| Crystal | Case | Method | Remark | Result |
|---|---|---|---|---|
| gas-phase reaction P(OtBu)3 + H2O → P(OH)(OtBu)2 + tBuOH | - | PBE0-D3(BJ) | not checked against measurements; the barrier from the reactants' complex may be much higher | one-step activation enthalpy at 298 K relative to the separated reactants 167.7 kJ/mol; ΔS^‡ of the elementary step at 298 K and 1 bar, vs. separated reactants -163 J/(mol K) |
| gas-phase reaction WF4 + H2 → WHF3 + HF | - | ωB97M(2)//PBE0-D3(BJ) | not checked against measurements; the products need a change of spin; oxidative addition wasn't searched | one-step activation enthalpy at 298 K relative to the separated reactants 138.0 kJ/mol |
| gas-phase reaction ZnCl(NHiPr) → ZnCl(NH2) + propene | - | ωB97M-V//PBE0-D3(BJ) | not checked against measurements | ΔH‡_298K for a single step 277.0 kJ/mol; ΔG‡ (298 K, 1 bar), one step 278 kJ/mol; ΔG‡ (500 K, 1 bar), one step 278 kJ/mol; ΔG‡ (700 K, 1 bar), one step 279 kJ/mol |
| gas-phase reaction MoOCl4 + Si(NH2)(OSiH3)3 → Mo(NHSi(OSiH3)3)(OH)Cl4 | second reactant: a molecular model of an amino group on oxide; surface modeled: silicon oxynitride | PBE0-D3(BJ)//ωB97X-D3(BJ) (ωB97X-V for some structures) | not checked against measurements | activation enthalpy at 298 K relative to the separated reactants on the singlet surface 121.1 kJ/mol |
| gas-phase reaction SbH2(OiPr) → SbH + iPrOH | - | ωB97M-V//PBE0-D3(BJ) | not checked against measurements; the products need a change of spin | ΔH‡_298K for a single step 192.9 kJ/mol; ΔG‡ (298 K, 1 bar), one step 194 kJ/mol; ΔG‡ (500 K, 1 bar), one step 194 kJ/mol; ΔG‡ (700 K, 1 bar), one step 194 kJ/mol |
| the gas-phase reaction GaH3 + H2O → GaH2(OH) + H2 | - | ωB97M-V//PBE0-D3(BJ) | not checked against measurements; the barrier from the reactants' complex may be much higher | one-step activation enthalpy at 298 K relative to the separated reactants 47.1 kJ/mol; single-step Gibbs energy of the transition state relative to separated reactants at 298 K and 1 bar 86 kJ/mol; single-step Gibbs energy of the transition state relative to separated reactants at 500 K and 1 bar 112 kJ/mol; single-step Gibbs energy of the transition state relative to separated reactants at 700 K and 1 bar 138 kJ/mol |
| gas-phase ligand exchange Cu(acac)2 + SiH3N(CH3)2 → Cu(N(CH3)2)(acac) + SiH3OC(CH3)(CHC(CH3)(O)) | acac: acetylacetonate | r²SCAN-D4//ωB97X-D3(BJ) | not checked against measurements; the saddle lies below the separated products | ΔH‡ (298 K, doublet path, vs. separated reactants) 62.0 kJ/mol |
| gas-phase abstraction MoH2Cp2 + OH → MoHCp2 + H2O | - | PBE0-D3(BJ)//ωB97X-D3(BJ) | the same calculation in ωB97M-V missed its lab check on activation energies | ΔH‡ (298 K, doublet path, vs. separated reactants) -29.8 kJ/mol |
| gas-phase oxidative addition WCp2 + CH4 → WH(CH3)Cp2 | - | PW6B95-D3(BJ)//ωB97X-D3(BJ) | the same calculation in ωB97M-V missed its lab check on activation energies; strong spin-orbit coupling is left out | ΔH‡(298 K) relative to separated reactants on the triplet surface 166.8 kJ/mol |
| gas-phase reaction VCl4 + NH3 → VCl3(NH2) + HCl | - | PBE0-D3(BJ) | not checked against measurements; the barrier from the reactants' complex may be much higher | one-step activation enthalpy at 298 K relative to the separated reactants 57.6 kJ/mol; ΔS^‡ of the elementary step at 298 K and 1 bar, vs. separated reactants -137 J/(mol K) |
| gas-phase reaction Zr(vinyl)(NMe2)3 → ZrH(NMe2)3 + C2H2 | - | r²SCAN-D4//PBE0-D3(BJ) | not checked against measurements; the saddle lies below the separated products | ΔH‡_298K for a single step 184.8 kJ/mol |
| gas-phase reaction W(NtBu)2(NMe2)2 → W(NtBu)2H(NMe2) + MeN=CH2 | - | ωB97M-V//PBE0-D3(BJ) | not checked against measurements | ΔH‡_298K for a single step 210.1 kJ/mol; ΔG‡ (298 K, 1 bar), one step 217 kJ/mol; ΔG‡ (500 K, 1 bar), one step 220 kJ/mol; ΔG‡ (700 K, 1 bar), one step 223 kJ/mol |
| gas-phase formation of Zn(CH3)Cl and CH4 from Zn(CH3)2 and HCl by protonolysis | - | PBE0-D3(BJ)//ωB97X-D3(BJ) | the same calculation in ωB97M-V missed its lab check on activation energies | activation enthalpy at 298 K relative to the separated reactants on the singlet surface 16.9 kJ/mol |
| homogeneous gas-phase silylation step ZrF4 + SiH4 → Zr(SiH3)F3 + HF | - | r²SCAN-D4//ωB97X-D3(BJ) | not checked against measurements; the saddle lies below the separated products | activation enthalpy at 298 K relative to the separated reactants on the singlet surface 186.7 kJ/mol |
| the gas-phase reaction Ir(C5Me5)(chd) + H2 → IrH(chd) + C5Me5H | chd: 1,3-cyclohexadiene | r²SCAN-D4//PBE0-D3(BJ) | not checked against measurements; the saddle lies below the separated products; oxidative addition wasn't searched | one-step activation enthalpy at 298 K relative to the separated reactants 123.2 kJ/mol |
| bimolecular gas-phase abstraction step SiCl3 + BCl3 → SiCl4 + BCl2 | - | PBE0-D3(BJ)//ωB97X-D3(BJ) | the same calculation in ωB97M-V missed its lab check on activation energies | ΔH‡ (298 K, doublet path, vs. separated reactants) 50.2 kJ/mol |
| gas-phase reaction Ti(OiPr)4 → Ti(OH)(OiPr)3 + propene | - | ωB97M-V//PBE0-D3(BJ) | not checked against measurements | ΔH‡_298K for a single step 246.1 kJ/mol; ΔG‡ (298 K, 1 bar), one step 242 kJ/mol; ΔG‡ (500 K, 1 bar), one step 240 kJ/mol; ΔG‡ (700 K, 1 bar), one step 236 kJ/mol |
| gas-phase oxidative addition Ru(CH3)Cp(CO) + SiH2Cl2 → Ru(SiH2Cl)(CH3)CpCl(CO) | - | ωB97M-V//ωB97X-D3(BJ) | this method missed its lab check on activation energies; part of the path wasn't followed, so the barrier may be higher | activation enthalpy at 298 K relative to the separated reactants on the singlet surface -44.8 kJ/mol |
| the gas-phase reaction SiH3N(C(CH3)(NCH(CH3)2))(CH(CH3)2) → CH3CH(CH3)NC(CH3)NC(CH3)CH3 + SiH4 | - | RPBE//PBE0-D3(BJ) | the same calculation in ωB97M-V missed its lab check on main-group barriers | activation enthalpy ΔH‡ at 298 K, one step 200.4 kJ/mol |
| gas-phase reaction SiMe3(nPr) → SiHMe3 + propene | - | PBE0-D3(BJ) | not checked against measurements | ΔH‡_298K for a single step 350.0 kJ/mol; single-step entropy of the transition state relative to the reactants at 298 K and 1 bar -2 J/(mol K) |
| gas-phase reaction Ti(MeCp)(OtBu)3 → Ti(MeCp)(OH)(OtBu)2 + Me2C=CH2 | - | ωB97M(2)//PBE0-D3(BJ) | not checked against measurements | ΔH‡_298K for a single step 226.4 kJ/mol |
| gas-phase reaction Sc(OiPr)3 + NH3 → Sc(NH2)(OiPr)2 + iPrOH | - | CCSD(T)//PBE0-D3(BJ) | not checked against measurements; the saddle lies below the separated products; the reactants first form a complex; the barrier from the reactants' complex may be much higher | one-step activation enthalpy at 298 K relative to the separated reactants -36.0 kJ/mol |
| the gas-phase reaction CH3C(O)OH + Si(OCH3)(OSiH3)3 → CH3OH + Si(OSiH3)3(OC(O)(CH3)) | second reactant: a molecular model of a methoxy group; surface modeled: silica | r²SCAN-D4//ωB97X-D3(BJ) | not checked against measurements | activation enthalpy at 298 K relative to the separated reactants on the singlet surface 13.5 kJ/mol |
| homogeneous gas-phase reaction in which Si(CH3)3(N(CH3)2) exchanges a ligand with BH3 to yield SiH(CH3)2(N(CH3)2) and BH2CH3 | - | PW6B95-D3(BJ)//ωB97X-D3(BJ) | not checked against measurements | activation enthalpy at 298 K relative to the separated reactants on the singlet surface 24.3 kJ/mol |
| gas-phase reaction C6H5NH2 + Si(NH2)(OSiH3)3 → NH3 + Si(OSiH3)3(NHC6H5) | second reactant: a molecular model of an amino group on oxide; surface modeled: silicon oxynitride | PW6B95-D3(BJ)//ωB97X-D3(BJ) | not checked against measurements | activation enthalpy at 298 K relative to the separated reactants on the singlet surface 105.2 kJ/mol |
| gas-phase reaction AlH(CH3)2 → Al(CH3) + CH4 | - | RPBE//PBE0-D3(BJ) | the same calculation in ωB97M-V missed its lab check on main-group barriers | activation enthalpy ΔH‡ at 298 K, one step 270.5 kJ/mol |
| the gas-phase ligand exchange Zn(CH3)2 + SiH3N(CH3)2 → Zn(N(CH3)2)(CH3) + SiH3CH3 | - | ωB97M-V//ωB97X-D3(BJ) | not checked against measurements | activation enthalpy at 298 K relative to the separated reactants on the singlet surface 79.6 kJ/mol |
| gas-phase reaction Hf(CH3)2Cp2 + Si(OH)(CH3)(OSiH3)2 → Hf(OSi(CH3)(OSiH3)2)(CH3)2Cp + CpH | second reactant: a molecular model of a silanol beside a methyl; surface modeled: a low-k organosilicate | PW6B95-D3(BJ)//ωB97X-D3(BJ) | not checked against measurements; part of the path wasn't followed, so the barrier may be higher | activation enthalpy at 298 K relative to the separated reactants on the singlet surface 60.0 kJ/mol |
| gas-phase formation of Ga(CH3)2I and CH4 from Ga(CH3)3 and HI by protonolysis | - | CCSD(T)//ωB97X-D3(BJ) | the same calculation in ωB97M-V missed its lab check on activation energies; its basis overbinds saddles with such heavy atoms, so the barrier is probably too low | activation enthalpy at 298 K relative to the separated reactants on the singlet surface 14.2 kJ/mol |
| the gas-phase reaction TaMe5 + H2S → TaMe4(SH) + CH4 | - | ωB97M(2)//PBE0-D3(BJ) | not checked against measurements; the barrier from the reactants' complex may be much higher | one-step activation enthalpy at 298 K relative to the separated reactants 21.2 kJ/mol |
| gas-phase formation of BCl2I and HCl from BCl3 and HI by protonolysis | - | PBE0-D3(BJ)//ωB97X-D3(BJ) | the same calculation in ωB97M-V missed its lab check on activation energies | activation enthalpy at 298 K relative to the separated reactants on the singlet surface 83.2 kJ/mol |
| gas-phase reaction SiH4 + H2S → SiH3(SH) + H2 | - | ωB97M(2)//PBE0-D3(BJ) | not checked against measurements; the barrier from the reactants' complex may be much higher | one-step activation enthalpy at 298 K relative to the separated reactants 213.3 kJ/mol |